DFT results

Calculations on the point defect Ti_Rh (q = 0) in Ti2Fe2IrRhAl2 (space group P-4m2) (simulation box of 32 atoms) with CAM-B3LYP yield a net μ_spin per cell of 1 μB and a largest local magnetic moment (spin contribution) of 0.810 μB.
With HSE06 hybrid DFT, we obtain for Ge substituting for Sb in Zn2Si2As3Sb (space group C2) (1 in 4) (remark: doubtful) a net μ_spin per cell of 0.000 μB and a largest local magnetic moment (spin contribution) of 0.000 μB.
With r2SCAN+rVV10, we obtain for the point defect Fe_i (q = 0) in Fr2NaFeCl6 (francium sodium iron chloride) (space group Fm-3m) (simulation box of 30 atoms) a net μ_spin per cell of 17 μB and a largest local magnetic moment (spin contribution) of 3.899 μB.
Calculations on the point defect V_Cl (q = 0) (site 2 of 3) in a sheet of Nb3TeCl7 (simulation box of 33 atoms) with DFT-LDA (remark: doubtful: the moment doesn't fit the electron count, so bands are partly filled on this k-mesh) yield a net μ_spin per cell of 0.708 μB and a largest local magnetic moment (spin contribution) of 0.074 μB.
Calculations on the point defect Cu_i (q = 0) in MgZn4S3Te2 (space group Cm) (simulation box of 30 atoms) with PBE0 (remark: doubtful) yield a net μ_spin per cell of 0.500 μB and a largest local magnetic moment (spin contribution) of 0.050 μB.
Calculations on the point defect Li_Ni in wolframite-type NiMoO4 (with 25% lithium) with r2SCAN meta-GGA (remark: not the ground state) yield a net μ_spin per cell of 5 μB and a largest local magnetic moment (spin contribution) of 1.448 μB.
With DFT (PBEsol), we obtain for the point defect Ti_Mo in scheelite-type BaMoO4 (space group I4_1/a) (1/4 substitution) a net μ_spin per cell of 2 μB and a largest local magnetic moment (spin contribution) of 0.417 μB.
With PBEsol+SOC, we obtain for the point defect Y_Ti in ilmenite NiTiO3 (1/8 substitution) (remark: not the ground state) a net μ_spin per cell of 14.99 μB, a largest local magnetic moment (spin contribution) of 1.486 μB and a maximum on-site orbital magnetic moment (absolute value) of 0.144 μB.
With r2SCAN meta-GGA, we obtain for the point defect S_O in BaRhSbO6 (space group P312) (with 5.56% sulfur) a net μ_spin per cell of 6 μB and a largest local magnetic moment (spin contribution) of 0.991 μB.
With DFT (PBEsol), we obtain for the point defect In_Ta (3-fold site) in Ba5Ta4O15 (barium tantalum oxide) (space group P-3m1) (1/4 substitution) a net μ_spin per cell of 2 μB and a largest local magnetic moment (spin contribution) of 0.609 μB.
With r2SCAN+D3(BJ), we obtain for La substituting for Hf in HfZr2S4Se2 (space group P3m1) (1 in 4) (remark: doubtful) a net μ_spin per cell of 0.331 μB and a largest local magnetic moment (spin contribution) of 0.027 μB.
With DFT-LDA, we obtain for NbSi7N8O4 (space group P1) (pair in the far arrangement) a net μ_spin per cell of 1.999 μB and a largest local magnetic moment (spin contribution) of 0.751 μB.